compound; case; theory; remark; O–Si bond length [Å]; O(surface)-Si(adsorbate) bond distance [Å]
α-cristobalite SiO2(101) with 4.9 single silanols per nm²; "surface O atom (bonded to Si, and to Si of the adsorbate; 0.3 Å below the adsorbate-free surface's top heavy atom) beside the adsorbed product of the step O-Si(OEt)3* + O3 → O-Si(OEt)2(OCHMe-OOOH)* (earlier: Si(OEt)4 binds at O-H and loses OEt as EtOH), coverage 0.61 per nm²"; r²SCAN+rVV10; the product may have lower forms; 1.62; 1.61